Calculated properties

Bi3SbSe2Te4 [Cm] by PBEsol → compression modulus 33 GPa
MoWNbC3 [Amm2] by PBEsol → density of states N(E) averaged over approximately E_F ± 0.2 eV 0.484 states/eV per atom
Ir2BaP2(101) surface [I4/mmm], 3.8 Å film by PBE → theoretical E_g 0.0 eV
NbTaP2(010) surface [Pc], 14.1 Å film by PBEsol → surface energy per unit area 2.6 J/m2